DFT results

Task: estimate the r2SCAN molecular dynamics result for one impact of a neutral 50 eV Ar atom on clean Si(100)-p(2×2) with buckled dimers (incident at 55° from the normal, on a line that passes 0.80 Å from Si at the top and 1.31 Å from Si 1.4 Å below the top, slab at 0 K, depths below the host's highest atom, negative above it) (remark: one trajectory, not a mean).
Answer: potential energy gain after 154.4 fs 15.33 eV

Task: estimate the r2SCAN molecular dynamics result for one impact of a neutral 6.8 eV Xe atom on pristine Pt(111) (incident axis tilted 30° from the surface normal, two top-layer Pt atoms 1.75 and 1.50 Å off axis, slab T = 0 K, depth from the top host atom (+ below, − above)) (remark: one trajectory, not a mean).
Answer: potential energy gain after 1.3 fs -0.06 eV, potential energy gain after 24 fs -0.11 eV, potential energy gain after 44.4 fs -0.12 eV, potential energy gain after 64.9 fs 0.13 eV, potential energy gain after 86.4 fs 1.70 eV and potential energy gain after 96.3 fs 2.56 eV

Task: estimate the r2SCAN molecular dynamics result for one impact of a neutral 25 eV Ar atom on pristine (-111) facet of m-HfO2 (0° off-normal, 0 K slab, initial line of flight 0.80 Å from O (z = 1.2 Å) and 1.59 Å from Hf (z = 1.2 Å), depth z positive into the slab from the outermost host atom) (remark: one trajectory, not a mean).
Answer: potential energy gain after 1.2 fs -0.03 eV, potential energy gain after 7.1 fs -0.05 eV, potential energy gain after 13 fs 0.11 eV, potential energy gain after 19 fs 1.37 eV, potential energy gain after 25.3 fs 6.84 eV and potential energy gain after 33.5 fs 13.07 eV

Task: estimate the r2SCAN molecular dynamics result for one impact of a neutral 25 eV H atom on pristine W(110) (impact along the surface normal, target point offset 0.1 Å from the highest W, initial lateral distances 0.10 Å to top W and 1.48 Å to subsurface W (2.1 Å deep), substrate temperature 0 K, depths referenced to the highest host atom, positive inward) (remark: one trajectory, not a mean; leaves out the loss to the electrons, which may be larger).
Answer: potential energy gain after 0.1 fs -0.41 eV, potential energy gain after 1 fs -1.63 eV, potential energy gain after 1.9 fs -2.12 eV, potential energy gain after 2.8 fs 10.08 eV, potential energy gain after 3.4 fs 24.71 eV and potential energy gain after 4.4 fs 1.45 eV